DFT results

At the r²SCAN level, ZrSnP2I2 in Pm (remark: doubtful) shows a density of states within about 0.2 eV of the Fermi level of 0.251 states/eV per atom.
At the AM05 level, trigonal Cu2ZnSnO4 in P-3m1 shows a density of states within about 0.2 eV of the Fermi level of 0.581 states/eV per atom and a largest spin moment on one atom of 0.000 μB.
At the WC level, trigonal Au3CuSn4 in P-3m1 shows a density of states within about 0.2 eV of the Fermi level of 0.350 states/eV per atom.
At the WC level, cubic ordered Si0.75Sn0.25 in Fm-3m shows a density of states within about 0.2 eV of the Fermi level of 0.527 states/eV per atom and a mean Fermi velocity of 12.89 10⁵ m/s.
At the WC level, Li2Ag in P6/mmm shows a density of states within about 0.2 eV of the Fermi level of 0.340 states/eV per atom and a mean Fermi velocity of 7.876 10⁵ m/s.
According to GGA-PBE, Ba2Ir2N3F3 in Fmm2 has a density of states within about 0.2 eV of the Fermi level of 0.389 states/eV per atom.
According to GGA-PBEsol, hexagonal Pt2Si3 in P63/mmc (biaxially strained by +1.6% in the (0001) plane) has a density of states within about 0.2 eV of the Fermi level of 0.315 states/eV per atom.
According to PBE+rVV10L, rhombohedral InGaSe2Te in R3m (at p = 2 GPa) has a density of states within about 0.2 eV of the Fermi level of 0.261 states/eV per atom.
At the GGA-PBEsol level, trigonal FeCoNi in P3m1 (uniaxial strain ε = +3% along [0001]) shows a density of states within about 0.2 eV of the Fermi level of 1.200 states/eV per atom, a mean Fermi velocity of 2.586 10⁵ m/s, a spin polarisation near the Fermi level of -61.56 %, a largest spin moment on one atom of 2.370 μB, an energy relative to the unstrained cell of 9.350 meV/atom and a uniaxial stress, positive in tension of 9.810 GPa.
At the GGA-PBEsol level, hexagonal Li2AsCl in P-6m2 (at p = 4 GPa) (remark: doubtful) shows a density of states within about 0.2 eV of the Fermi level of 0.092 states/eV per atom.
According to r²SCAN, trigonal SnWS2Se2 in P3m1 (at the lattice parameters of SnGeS2Se2) has a density of states within about 0.2 eV of the Fermi level of 0.295 states/eV per atom.
At the GGA-PBEsol level, monoclinic PtFe in C2/m shows a density of states within about 0.2 eV of the Fermi level of 0.786 states/eV per atom, a mean Fermi velocity of 3.456 10⁵ m/s, a spin polarisation near the Fermi level of -39.89 % and a largest spin moment on one atom of 2.854 μB. In experiments on PtFe (chemically ordered), the ordered moment is 2.8 μB (for Fe, neutron diffraction).